[transition-state theory on optB88-vdW//r2SCAN+rVV10] amorphous SiO2 with 4.1 OH per 100 Å² of surface, MoO2Br2 adsorbed, cell footprint 1.45 nm² (remark: not checked against measurements; one patch of a glass that a learned potential made; the slab has a lower form): Arrhenius activation energy of molecular desorption at 250 °C = 0.96 eV, log10(k_des/s⁻¹) for molecular desorption at 150 °C = 6.4, log10(k_des/s⁻¹) for molecular desorption at 250 °C = 8.6, log10(k_des/s⁻¹) for molecular desorption at 350 °C = 10.0, log10(k_des/s⁻¹) for molecular desorption at 450 °C = 11.1